B3InSb4 (P-43m) by r2SCAN+D4 → bulk modulus B 81 GPa
N4TiV2W (Pmm2), (001) in-plane biaxial strain of +1.6% by PET-OMat-S (machine-learned potential) → strain energy per atom 11.10 meV/atom, direction-averaged in-plane stress σ_ip (positive for tension) 11.62 GPa